First-principles data

According to DFT-HSE06, MgZrZn (No. 129) (+2.4% (001) biaxial strain) (remark: without LO-TO splitting) has a highest phonon wavenumber at q = 0 (without LO–TO splitting) of 253 cm^-1.
At the WC level, Ca2AuAs (No. 225) (remark: without LO-TO splitting) shows a highest phonon wavenumber at q = 0 (without LO–TO splitting) of 196 cm^-1.
According to OFR2, InGa2AlSb4 (C2/m) has a D(E) averaged from about 0.2 eV below to about 0.2 eV above E_F of 0.507 states/eV per atom.
At the PET-OMAD-S (machine-learned potential) level, RuIr7 (No. 225) shows an atomic volume of 14 Å^3/atom.